Ag4 Pb1 S6 Si1 (No. 8) | MACE-MPA-0 (machine-learned potential) | enthalpy of formation: -0.23 eV per atom
Cd3 Te7 Zn4 (No. 160) | SevenNet-l3i5 (machine-learned potential) | enthalpy of formation: -0.46 eV per atom
TiNi5Sb (P4/mmm) | PET-OMat-S (machine-learned potential) | enthalpy of formation: -0.29 eV per atom
Au1 Fe1 P2 Sr2 (No. 187) | PET-OMat-S (machine-learned potential) (remark: not the ground state) | enthalpy of formation: -0.67 eV per atom
Au1 Pt5 (No. 123) | TPSS (remark: doubtful: it includes the strain energy of another functional's geometry) | enthalpy of formation: 0.02 eV per atom
In2 Mg6 N1 (No. 225) | PBEsol | enthalpy of formation: -0.27 eV per atom
Ca1 Ge3 Mg1 (No. 31) | LDA | enthalpy of formation: -0.19 eV per atom
ordered PdGe0.5Si0.5 (No. 225) | r2SCAN | enthalpy of formation: -0.15 eV per atom
Fe1 Pd1 Zr4 (No. 123) | SevenNet-l3i5 (machine-learned potential) | enthalpy of formation: -0.31 eV per atom
Ca4 N4 Ru1 (No. 2) | LDA (remark: doubtful: it includes the strain energy of another functional's geometry) | enthalpy of formation: -0.96 eV per atom
Ag1 Au5 (No. 189) | PET-MAD-S 1.6 (machine-learned potential) | enthalpy of formation: 0.00 eV per atom
Ca4SeSF4 (C2/m) | r²SCAN+D3(BJ)-ATM (remark: doubtful: it includes the strain energy of another functional's geometry) | enthalpy of formation: -3.50 eV per atom
Bi1 Li1 Ru1 Ti1 (No. 216) | LDA | enthalpy of formation: -0.33 eV per atom
TlCu3O2 (P2) | PBEsol | enthalpy of formation: -0.40 eV per atom
chalcopyrite AgTlSe2 (No. 122) | PET-MAD-S 1.6 (machine-learned potential) | enthalpy of formation: -0.26 eV per atom
ordered SnS0.25Se0.75 (No. 166) | rev-vdW-DF2 (remark: doubtful: it includes the strain energy of another functional's geometry) | enthalpy of formation: -0.49 eV per atom